Computed values

With PET-MAD-S 1.6 (machine-learned potential), we obtain for SrPdCu4 in P-6m2 (remark: without LO-TO splitting) a maximum zone-center phonon frequency (no LO-TO splitting) of 232 cm⁻¹.